Simulation summary

| Compound | Space group | Theory | net magnetic moment μ [μB per atom] |
|---|---|---|---|
| ScMoC2 | R-3m, rhombohedral | r²SCAN | 0.00 |
| Nb5As4 | I4/m, tetragonal | r²SCAN | 0.00 |
| red lead (Pb3O4) | - | r²SCAN | 0.00 |
| Zr4Pd2N | Fd-3m, cubic | r²SCAN | 0.00 |
| MgBe4Se5 | I-4 | r²SCAN | 0.00 |
| AlVO2(OH)2 | C2/m, monoclinic | r2SCAN+rVV10 | 0.00 |
| BiSbOSe2 | C2/m, monoclinic | HSE06+D3 | 0.00 |
| BaCaTaN3 | Cc, monoclinic | r2SCANh | 0.00 |
| CsW2(NO2)F14 | Pa-3 | r2SCAN+rVV10 | 0.00 |
| MnFeB3 | Cmcm, orthorhombic | r²SCAN | 0.00 |
| LiPdTe2 | R-3m, rhombohedral | r²SCAN | 0.00 |
| chalcopyrite-type CuPN2 | - | r²SCAN | 0.00 |